First-principles data

Within rev-vdW-DF2, the band of the N-H stretch of weakly hydrogen-bonded NH bonded to Hf and Si (one mode per cell) at the reacting site after the step N-H* + Hf(NMe2)4 → N-Hf(NMe2)3* + HNMe2 on β-Si3N4(10-10) with 4.5 NH2/nm² and 4.5 NH/nm² (cell area 1.3 nm²) (remark: not checked against measurements; the product may have lower forms) is found to have an out-of-plane IR intensity per cell of 0.7 km/mol.